Calculated properties

Task: estimate the r2SCAN meta-GGA result for the (10-11) face of hexagonal Zr₂SbP in P6₃/mmc (outermost layer Sb, subsurface Zr and P).
Answer: electron work function 4.28 eV

Task: estimate the r2SCAN meta-GGA result for the (10-12) face of hexagonal BaSnGe₃O₉ in P-6c2 (outermost layer O, subsurface 2 O and, on the other side, outermost layer O, subsurface Ge).
Answer: avg. surface energy γs 1.28 J m-2 and half the trace of the mean surface stress tensor (tensile positive) 0.3 N/m

Q: What does HSE06 hybrid DFT give for the (211) face of tetragonal Ti₂Pd₂InBi in I-42d (outermost layer TiIn, subsurface Pd and TiIn, from the bulk band edges)?
A: The VBM depth below vacuum is 4.47 eV.

Task: estimate the r2SCAN+rVV10 on a learned potential's paths result for Zn vacancy diffusion in cubic Zn₄TeSe₃ in P-43m (ion charge: 2, path: the easiest).
Answer: migration energy 1.05 eV

Task: estimate the HSE06 hybrid DFT result for Se at the Sb position (Se_Sb) in monoclinic KSb in P2₁/c (on the 4e position, fractional coordinates 0.32, 0.6, 0.29).
Answer: (0/+1) thermodynamic transition level above the valence band edge 0.69 eV, (0/+1) thermodynamic transition level below the conduction band edge 0.54 eV, (-1/0) thermodynamic transition level above the valence band edge 0.80 eV and (-1/0) thermodynamic transition level below the conduction band edge 0.43 eV

Task: estimate the r2SCAN meta-GGA result for Magnéli phase Ti₅O₉.
Answer: ΔEf -3.28 eV/atom
When it is measured, the formation enthalpy is -4319.5 kJ/mol, or -3.1978 eV/atom (298 K).

Task: estimate the r2SCAN with HSE06 band edges result for the H interstitial (Hᵢ) in orthorhombic MgSe₂O₅ in Pbcn.
Answer: PL FWHM (300 K, hole capture, initial charge 0) 0.74 eV

Q: What does HSE06 hybrid DFT give for Ta on the Bi site (Ta_Bi) in triclinic Bi₄Ta₂O₁₁ in P-1 (2i site at (0.25, 0.87, 0.02)) (remark: further charges may be stable)?
A: The (0/+2) thermodynamic transition level above the valence band edge is 3.16 eV and the (0/+2) thermodynamic transition level below the conduction band edge is 0.90 eV.

Task: estimate the HSE06 hybrid DFT result for the (0001) surface of KGdS2 in R-3m (ending in half a plane of K over S, from the bulk band edges).
Answer: conduction band minimum below the vacuum level -0.70 eV

Task: estimate the r2SCAN+rVV10 with HSE06 band edges result for S vacancy in Ba2HfSe2S2 in I4/mmm (in the growth that favours it most) (remark: further charges may be stable).
Answer: formation energy for EF in the middle of the band gap -0.24 eV

Task: estimate the r2SCAN+rVV10 result for the C–O antisite pair in monoclinic BaC₂O₄·2H₂O in P2₁/c (charge: 0) (remark: ends as another defect, in which an exchanged atom lies far from the site that it was given).
Answer: antisite pair formation energy (nearby sites) 4.79 eV

Q: What does r2SCAN meta-GGA give for the Cd-O pair (Cd_Ga–O_N) in alpha-GaN?
A: The binding energy of the complex for Cd_Ga′ + O_N• → (Cd_Ga-O_N)× (positive = bound) is 0.95 eV.

Task: estimate the r2SCAN meta-GGA result for rhombohedral Gd₃YO₆ in R-3.
Answer: volume 15.6 A^3/atom

Task: estimate the r2SCAN+rVV10 with HSE06 band edges result for Br at the Te position (Br_Te) in α-GaGeTe (in the growth environment that most promotes this defect) (remark: further charges may be stable).
Answer: formation energy for EF in the middle of the band gap 1.06 eV

Q: What does r2SCAN meta-GGA give for a self-localized electron in monoclinic Mg₄ZnO₅ in C2/m (remark: no self-trapped carrier was found)?
A: The polaron stabilization energy is 0.00 eV.

Task: estimate the r2SCAN+rVV10 result for a configurationally random alloy of As₂S₂.₆₂₅O₀.₃₇₅ in P2₁/c.
Answer: volume 24.8 A^3/atom

Task: estimate the r2SCAN with HSE06 band edges result for K incorporated on the Zn sublattice in indium gallium zinc oxide (ZnInGaO4) in R3m (remark: further charges may be stable).
Answer: ZPL of the conduction-band-to-defect transition (initial charge state 0) 1.99 eV, structural relaxation energy after a defect of charge 0 captures an electron 0.86 eV, ⟨ħω⟩ (e⁻ capture, initial q = 0) 49 meV, lower-bound estimate of the Huang–Rhys parameter S for electron trapping in charge state 0 17.5, classical ΔEb for nonradiative electron capture at charge 0 0.36 eV and free-to-bound emission peak (radiative electron capture, initial q = 0) 1.12 eV

Task: estimate the HSE06 hybrid DFT result for the (110) surface of high-temperature clinoenstatite (MgSiO3) in C2/c (ending in O over Mg, from the bulk band edges).
Answer: VBM depth below vacuum 8.75 eV

Task: estimate the r2SCAN meta-GGA result for the (0001) surface of Mg3Ta6O11 in P-3m1 (ending in Mg over 3 O, from the bulk band edges).
Answer: conduction band minimum below the vacuum level 2.57 eV

Task: estimate the r2SCAN with HSE06 band edges result for As at the Si position (As_Si) in beta-Si₃N₄ (in the growth environment that most promotes this defect) (remark: further charges may be stable).
Answer: ΔEf(q = +1) with the Fermi energy at the VBM 1.22 eV, ΔEf(q = 0) with the Fermi energy at the VBM 4.78 eV, ΔEf(q = -1) with the Fermi energy at the VBM 7.42 eV, ΔEf(q = -2) with the Fermi energy at the VBM 12.43 eV and ΔEf(q = -3) with the Fermi energy at the VBM 17.32 eV

Q: What does r2SCAN meta-GGA give for the (101) face of andalusite-type Al₂GeO₅ (outermost layer O, subsurface O and AlGe)?
A: The outward displacement of the outermost O atoms relative to the slab centre is 0.06 angstrom.

Task: estimate the r2SCAN meta-GGA result for the (0001) face of hexagonal La₅Sn₃ in P6₃/mcm (outermost layer a half-occupied layer of La, subsurface La₃Sn₃).
Answer: outward displacement of the outermost La atoms relative to the slab centre -0.20 angstrom

Task: estimate the r2SCAN meta-GGA result for trigonal Sr₄V₂O₉ in P-3c1.
Answer: volume 14.2 A^3/atom

Task: estimate the r2SCAN+rVV10 result for CdI2-type HfS₂.
Answer: shortest Hf–S distance 2.54 angstrom